Calculated properties

Formula, Space group, System, Method, Remark, Δρ0/c in the dilute limit [μΩ cm per at.%]
cubic Al₂Sc, Fd-3m, V_Sc-Nᵢ complex, RPBE + defect scattering theory, "not checked against measurements; only metastable, as the same atoms are lower as a pair", 45.4
Al2Ca, Fd-3m, interstitial O next to a vacancy of Al, PBEsol + defect scattering theory, not checked against measurements, 24.4